Computed values

| formula | symmetry | theory | hole effective mass (harmonic mean over directions) [m0] |
|---|---|---|---|
| InAl₂GaAs₂Sb₂ | Pm | LMBJ | 0.221 |